gas-phase reaction In(vinyl)Cl2 → InCl2 + vinyl by a collision-limit estimate on CCSD(T)//PBE0-D3(BJ) (remark: not checked against measurements) → log10 of an upper bound on the high-pressure rate constant in s⁻¹ (200 °C) -13.4, log10 of an upper bound on the high-pressure rate constant in s⁻¹ (300 °C) -7.7, log10 of an upper bound on the high-pressure rate constant in s⁻¹ (400 °C) -3.8